Computed values

1. the gas-phase dissociative ionization e⁻ + AlH2(nBu) → AlH2⁺ + nBu + 2 e⁻: r²SCAN-D4//ωB97X-D3(BJ) (remark: not checked against measurements) thermochemical threshold energy at 0 K 10.32 eV
2. dissociative ionization of gaseous CoH by electron impact to form Co⁺ + H + 2 e⁻: B2GP-PLYP-D3(BJ)//ωB97X-D3(BJ) (remark: not checked against measurements; the double hybrid and the other functionals disagree; spin-contaminated; an electronic state is unsure) thermochemical threshold energy at 0 K 9.26 eV
3. O-loss channel forming TeOCl⁻ in DEA to gaseous TeO2Cl: r²SCAN-D4//ωB97X-D3(BJ) (remark: not checked against measurements; a ground state's spin is unsure) thermochemical threshold energy at 0 K 0.48 eV
4. gas-phase dissociative ionization e⁻ + AlMe(OH)2 → Al(OH)2⁺ + CH3 + 2 e⁻: ωB97M-V//ωB97X-D3(BJ) (remark: not checked against measurements; a structure keeps a stray imaginary mode) thermochemical threshold energy at 0 K 10.84 eV
5. the gas-phase dissociative electron attachment e⁻ + MoO2Br → MoO2⁻ + Br: PBE0-D3(BJ)//ωB97X-D3(BJ) (remark: not checked against measurements) thermochemical threshold energy at 0 K 1.86 eV
6. gas-phase dissociative ionization e⁻ + BMeI2 → BI2⁺ + CH3 + 2 e⁻: PBE0-D3(BJ)//ωB97X-D3(BJ) (remark: not checked against measurements) thermochemical threshold energy at 0 K 11.16 eV
7. gas-phase dissociative electron attachment e⁻ + 4-FC6H4NH2 → C6H4F⁻ (SMILES Fc1cc[c]cc1) + NH2, parent molecule: 4-fluoroaniline: CCSD(T)//ωB97X-D3(BJ) (remark: not checked against measurements) thermochemical threshold energy at 0 K 3.05 eV
8. gas-phase ion-pair formation e⁻ + APTES → Si(OEt)3⁻ + NH2CH2CH2CH2⁺ (rearranged) + e⁻, parent molecule: (3-aminopropyl)triethoxysilane: PBE0-D3(BJ)//ωB97X-D3(BJ) (remark: not checked against measurements) thermochemical threshold energy at 0 K 8.29 eV
9. the gas-phase dissociative ionization e⁻ + IrOF3 → IrF3⁺ + O + 2 e⁻: CCSD(T)//ωB97X-D3(BJ) (remark: not checked against measurements; some of this molecule's thresholds have a large triples correction; includes a large, rough spin-orbit shift; a ground state's spin is unsure) thermochemical threshold energy at 0 K 14.95 eV
10. the gas-phase ion-pair formation e⁻ + Hf(NMe2)4 → Hf(NMe2)3⁺ + NMe2⁻ + e⁻: ωB97M-V//ωB97X-D3(BJ) (remark: not checked against measurements) thermochemical threshold energy at 0 K 8.92 eV
11. the gas-phase dissociative ionization e⁻ + 1-C4H8 → CH3CHCHCH2⁺ + H + 2 e⁻, parent molecule: 1-butene: PBE0-D3(BJ)//ωB97X-D3(BJ) thermochemical threshold energy at 0 K 10.79 eV
12. the gas-phase dissociative electron attachment e⁻ + FeH(CO)3 → Fe(CO)3⁻ + H: r²SCAN-D4//ωB97X-D3(BJ) (remark: not checked against measurements; a ground state's spin is unsure) thermochemical threshold energy at 0 K 0.68 eV